{"compound": "Ta2NbWC4", "space_group": "P4mm", "system": "(110) surface, 6.6 Å film", "method": "r2SCAN", "mean nearest-neighbour distance [Å]": 2.133, "vertical distance between the film's topmost and bottommost nuclei [Å]": 4.642, "separation of the closest pair of atoms [Å]": 2.007}
{"compound": "tetragonal Y2Sc2CSb2(100) surface", "space_group": "No. 139", "system": "slab thickness = 8.9 Å", "method": "r2SCAN", "mean nearest-neighbour distance [Å]": 2.535, "vertical distance between the film's topmost and bottommost nuclei [Å]": 6.862, "separation of the closest pair of atoms [Å]": 2.192}